Calculated properties

Q: What does HSE06 give for La3LuCo2Sn5 (space group Cm)?
A: The formation energy is -0.5 eV/atom.

Task: estimate the HSE06 result for Hf2PtNiSi2 (space group R3m) (remark: doubtful: it includes the strain energy of another functional's geometry).
Answer: formation energy -1.0 eV/atom

Task: estimate the optB88-vdW result for CoNi2Sb (space group P4/mmm) (remark: doubtful: it includes the strain energy of another functional's geometry).
Answer: formation energy 0.0 eV/atom

Q: What does MACE-MPA-0 (machine-learned potential) give for Ti6Co5Ni3Zn2 (space group Pm)?
A: The formation energy is -0.4 eV/atom.

Task: estimate the PET-OMAD-S (machine-learned potential) result for IrAl3 (space group Cmcm).
Answer: formation energy -0.6 eV/atom

Task: estimate the PBEsol result for Fe2Sn13 (space group P-1).
Answer: formation energy 0.0 eV/atom

Q: What does LDA give for ScSbS3 (space group P2_1/m) (remark: doubtful: it includes the strain energy of another functional's geometry)?
A: The formation energy is -1.2 eV/atom.

Q: What does PBEsol give for NbW5Ga2 (space group P-4m2)?
A: The formation energy is 0.0 eV/atom.

Q: What does r²SCAN+SOC give for Ba3Mg2 (space group P4/mmm)?
A: The formation energy is 0.0 eV/atom.

Task: estimate the r²SCAN+D3(BJ) result for PdAu4Ag4 (space group I4/mmm).
Answer: formation energy -0.1 eV/atom

Q: What does r2SCAN give for AuAg3In8 (space group Pm-3m)?
A: The formation energy is -0.1 eV/atom.

Task: estimate the N12 result for MgHf2Ni4Al (space group P-3m1) (remark: doubtful: it includes the strain energy of another functional's geometry).
Answer: formation energy -0.5 eV/atom

Q: What does PET-OMAD-S (machine-learned potential) give for BaInP (space group P4/nmm)?
A: The formation energy is -0.7 eV/atom.

Task: estimate the LDA result for a sheet of WMoSSe3 (space group Pmc21) (1 layer) (remark: doubtful: it includes the strain energy of another functional's geometry).
Answer: formation energy -0.7 eV/atom

Q: What does r2SCAN give for Mo2Sb3 (space group C2/m)?
A: The formation energy is 0.0 eV/atom.

Task: estimate the r2SCAN result for Sn3Ge4C (space group P3m1).
Answer: formation energy 0.4 eV/atom

Q: What does r²SCAN+SOC give for LaPdSn (space group Pnma) (remark: doubtful: it includes the strain energy of another functional's geometry)?
A: The formation energy is -1.0 eV/atom.

Task: estimate the HSE06 result for Mn2CoS5O (space group Cm) (remark: doubtful: it includes the strain energy of another functional's geometry).
Answer: formation energy -0.5 eV/atom

Q: What does SevenNet-0 (machine-learned potential) give for LiAg4Zn4 (space group I4/mmm)?
A: The formation energy is -0.1 eV/atom.

Q: What does r2SCAN give for IrBiSe (space group P2_1/c)?
A: The formation energy is -0.3 eV/atom.

Q: What does OFR2 give for Zn3Cd3S2SeTe3 (space group Cm)?
A: The formation energy is -0.6 eV/atom.

Task: estimate the optB86b-vdW result for In3PAs2 (space group P-3m1) (remark: doubtful: it includes the strain energy of another functional's geometry).
Answer: formation energy 0.0 eV/atom

Q: What does r2SCAN give for Sr2ZnAl3 (space group Cm)?
A: The formation energy is -0.3 eV/atom.

Q: What does r²SCAN+D3(BJ) give for Ti3VAl2N2 (space group P3m1)?
A: The formation energy is -1.2 eV/atom.

Q: What does PET-MAD-S 1.6 (machine-learned potential) give for ordered PdIn0.5Ga0.5 (space group P4/mmm)?
A: The formation energy is -0.6 eV/atom.

Task: estimate the PBEsol result for YSc2PtGa3Ge2 (space group Amm2).
Answer: formation energy -0.9 eV/atom

Q: What does OFR2 give for CaAg3Ga3 (space group P2_1/m) (remark: doubtful: it includes the strain energy of another functional's geometry)?
A: The formation energy is -0.2 eV/atom.

Task: estimate the HSE06 result for ZrNi6Si4 (space group P-6m2).
Answer: formation energy -0.7 eV/atom

Q: What does vdW-DF2 give for NiNbP2 (space group P6_3/mmc) (remark: doubtful: it includes the strain energy of another functional's geometry)?
A: The formation energy is -0.5 eV/atom.

Q: What does TM give for Au2GeO3 (space group Cc) (remark: doubtful: it includes the strain energy of another functional's geometry)?
A: The formation energy is -0.6 eV/atom.

Q: What does HSE06 give for YNi2CuGa4 (space group R-3m) (remark: doubtful: it includes the strain energy of another functional's geometry)?
A: The formation energy is -0.5 eV/atom.

Q: What does r2SCAN give for ordered SrNiSn0.5Si1.5 (space group Cm)?
A: The formation energy is -0.5 eV/atom.